Simulation summary

According to rigid-ion Morse (force field), ordered Zr0.5Ti0.5O2 in Pmn2_1 has a volume of 19.3 Å3/atom.

According to LDA, a freestanding sheet of ordered Mo0.5W0.5S2 in Cm (1 layer thick) has a conduction band minimum below the vacuum level of 4.28 eV.

At the GGA-PBE level, ordered ZnTe0.25S0.75 in P-43m shows a mixing enthalpy with respect to F-43m ZnTe and F-43m ZnS of 52.05 meV atom⁻¹.

According to GGA-PBE, neutral B in an interstitial position (B_i) in bcc Nb (32-atom cell, chemical potentials of the pure elements) has an E_form of 0.09 eV.

According to r²SCAN+D3(BJ), a Sb dopant on a S site (Sb_S) in a sheet of In1 S1 (25% Sb-doped) (remark: doubtful) has a WF of 6.36 eV.

According to r²SCAN, Ga2 In1 Sb3(100) in I-4m2 (4.4 Å thin film) has a mean NN distance of 2.648 Å, a film thickness measured between the outermost atomic centers of 3.624 Å and a shortest interatomic contact of 2.608 Å.

According to GGA-PBE, the (11-20) surface of Li2ClI in R-3m (10.0 Å film) has a surface energy γ of 0.14 J/m^2.

According to GGA-PBE, La1 O1 Sb1 Zn1(100) in P4/nmm (8.5 Å thin film) has a surface energy γ of 0.60 J/m^2.